Crystal  System  Method  Remark  Passivation reaction energy referenced to N2 molecules, with the Fermi level at mid-gap of amorphous HfO2 (negative = exothermic) [eV]  Passivation reaction energy at the midgap Fermi level of amorphous HfO2, NH3 consumed and 3/2 H2 formed (negative if exothermic) [eV]
O vacancy with added N near the amorphous HfO2/amorphous SiO2 interface  in the amorphous HfO2, 1.2 Å away from interface 1  hybrid DFT (HSE06)  one site in one model; a nearby site is lower; a lower state of another sort isn't counted; a lower structure may be missing; not checked against measurements  0.30  1.42